DFT-PBEsol run on Ti2PtPd3 [Pmm2] finished: polycrystalline longitudinal sound velocity = 4.892 km s⁻¹, isotropic aggregate VS = 2.223 km s⁻¹, Debye temperature (elastic) = 303.8 K
PET-OMat-S (machine-learned potential) run on V6IrGa [Pm-3] finished: polycrystalline longitudinal sound velocity = 6.051 km s⁻¹, isotropic aggregate VS = 3.243 km s⁻¹, Debye temperature (elastic) = 450.9 K